Q: What does B3LYP-D4/C-PCM with 12 explicit outer waters give for [AsO(PO4)(OH)]³⁻ dissolved in water (trigonal pyramidal, singlet, ligand bound by 1 phosphoryl O; ligand, in any protonation state: phosphate)?
A: The avg. d(As–O_phosphoryl) is 1.900 Å, the mean As=O distance is 1.717 Å, the mean As–OH bond distance is 1.854 Å, the number of hydrogen bonds donated to outer-sphere water molecules is 0.00 and the count of accepted hydrogen bonds from outer-sphere water is 12.